DFT results

ordered Hg0.2Mg0.8O (I4/mmm, no. 139) / MACE-MPA-0 (machine-learned potential) / volume: 11 Å³ per atom
MgV2B6 (P6/mmm, no. 191) / PET-OMat-S (machine-learned potential) / C44: 180.4 GPa / Poisson's ratio (Voigt–Reuss–Hill average): 0.146 / speed of sound (longitudinal, polycrystalline): 10.60 km s⁻¹ / aggregate shear-wave velocity V_S: 6.826 km s⁻¹ / θ_D from the mean sound velocity: 1104 K